DFT results

LaPd4Se2 (P42/mnm), S substituting for Se, 1 in 8
functional: HSE06
energy of substitution: 0.12 eV

Sr2B2S5 (P1), Ba substituting for Sr (8-fold site), 1 in 8
functional: AM05
remark: doubtful: it includes the strain energy of another functional's geometry
energy of substitution: -0.08 eV

YZnSn (P6₃/mmc), bismuth substitutional on tin, on 1 of 12 sublattice sites
functional: r²SCAN+SOC
energy of substitution: 0.56 eV

Ti₆Rh₇Al₁₆ (Fm3̄m), niobium substitutional on titanium, on 1 of 6 sublattice sites
functional: rSCAN
remark: doubtful: it includes the strain energy of another functional's geometry
energy of substitution: -0.05 eV

Sc₂InSe (R3̄m), germanium substitutional on indium, on 1 of 7 sublattice sites
functional: r2SCAN
energy of substitution: -0.73 eV

L12 Ni₃Sn, tantalum substitutional on tin, on 1 of 8 sublattice sites
functional: r²SCAN+SOC
energy of substitution: -1.05 eV

In₅AlAs₂Sb₄ (Pm), hafnium substitutional on indium (site 1 of 5), on 1 of 10 sublattice sites
functional: r2SCAN
remark: doubtful
energy of substitution: 0.96 eV

Zr3MoSi2 (Pmc21), Mn substituting for Mo, 1 in 4
functional: PBEsol
energy of substitution: 0.96 eV

Pt₄GaSn (P4/mmm), zinc substitutional on gallium, on 1 of 4 sublattice sites
functional: HSE06
energy of substitution: 1.07 eV

Ba₂Pd₄SbBi₃ (C222), silicon substitutional on bismuth (4-fold site), on 1 of 9 sublattice sites
functional: HSE06
energy of substitution: 0.03 eV

La2AuCu4Sn3 (C222), Cd substituting for Cu (site 1 of 3), 1 in 12
functional: r2SCAN
energy of substitution: 0.20 eV

MgRu₂Ge₂ (P4/mbm), gold substitutional on ruthenium, on 1 of 12 sublattice sites
functional: PBEsol
energy of substitution: 1.21 eV

Bi₂S₂Se, bromine substitutional on selenium in a sheet, on 1 of 7 sublattice sites
functional: MACE-MPA-0 (machine-learned potential)
energy of substitution: -0.55 eV

GeAs2Te4 (R-3m), Re substituting for Te (3-fold site), 1 in 16
functional: HSE06
remark: doubtful: it includes the strain energy of another functional's geometry
energy of substitution: 1.49 eV

CaY₂In₉ (P4/mmm), tin substitutional on indium (site 1 of 4), on 1 of 18 sublattice sites
functional: LDA
remark: doubtful: it includes the strain energy of another functional's geometry
energy of substitution: -0.04 eV

epsilon-tricobalt nitride, hydrogen substitutional on nitrogen, on 1 of 6 sublattice sites
functional: PBEsol
energy of substitution: 0.37 eV

SrLa₅Au₆ (C2/m), platinum substitutional on gold (next to 6 Au, 6 La and 2 Sr), on 1 of 18 sublattice sites
functional: WC
remark: doubtful: it includes the strain energy of another functional's geometry
energy of substitution: -0.61 eV

GaAl₂BAs₄ (R3m), tin substitutional on gallium, on 1 of 4 sublattice sites
functional: mBEEF
remark: doubtful
energy of substitution: 1.97 eV

AgCd₂AlO₄ (I4̄2m), bismuth substitutional on cadmium, on 1 of 8 sublattice sites
functional: HSE06
remark: doubtful: it includes the strain energy of another functional's geometry
energy of substitution: 1.16 eV

Ba₂WAlO₆ (Fm3̄m), gallium substitutional on aluminum, on 1 of 4 sublattice sites
functional: LDA
remark: doubtful: it includes the strain energy of another functional's geometry
energy of substitution: 3.32 eV

Co₃Si (P6₃/mmc), antimony substitutional on cobalt, on 1 of 18 sublattice sites
functional: PBEsol
energy of substitution: 2.04 eV

lanthanum diphosphide (Cc), strontium substitutional on lanthanum (site 3 of 4), on 1 of 8 sublattice sites
functional: r2SCAN
energy of substitution: 1.74 eV

ordered In₀.₂₅Al₀.₇₅P₀.₇₅Sb₀.₂₅ (R3m), zinc substitutional on aluminum (next to 4 P), on 1 of 12 sublattice sites
functional: r2SCAN
energy of substitution: 0.87 eV

Hf2PdAg3 (P4mm), Cu substituting for Pd, 1 in 4
functional: GAM
remark: doubtful: it includes the strain energy of another functional's geometry
energy of substitution: 1.16 eV

ordered Sc₀.₂₅In₀.₂₅Al₀.₅N (C2/m), mercury substitutional on aluminum, on 1 of 8 sublattice sites
functional: r2SCAN
remark: doubtful
energy of substitution: 7.47 eV

ordered Li₂S₀.₅Se₀.₅ (P4/mmm), nitrogen substitutional on sulfur, on 1 of 4 sublattice sites
functional: LDA
remark: doubtful: it includes the strain energy of another functional's geometry
energy of substitution: 4.68 eV

Cd₂Hg₄Se₃Te₃ (Cm), indium substitutional on mercury (next to 2 Se and 2 Te), on 1 of 12 sublattice sites
functional: PBEsol
remark: doubtful
energy of substitution: -0.21 eV

TiMo₂VS₈ (P3m1), scandium substitutional on molybdenum (site 1 of 2), on 1 of 6 sublattice sites
functional: HSE06+D3(BJ)
remark: doubtful: it includes the strain energy of another functional's geometry
energy of substitution: 0.18 eV

ordered In₀.₁₂₅Ga₀.₆₂₅Al₀.₂₅As (R3m), silicon substitutional on aluminum (site 1 of 2), on 1 of 6 sublattice sites
functional: HSE06
remark: doubtful: it includes the strain energy of another functional's geometry
energy of substitution: 2.22 eV

YPd₅Te (P4/mmm), lanthanum substitutional on yttrium, on 1 of 4 sublattice sites
functional: SevenNet-0 (machine-learned potential)
energy of substitution: 0.43 eV

tetragonal germanium dioxide, tin substitutional on germanium, on 1 of 16 sublattice sites
functional: MS1
remark: doubtful: it includes the strain energy of another functional's geometry
energy of substitution: 0.53 eV

BaSb₃ (C2/m), silicon substitutional on antimony (3-fold site), on 1 of 24 sublattice sites
functional: PBEsol
energy of substitution: 0.62 eV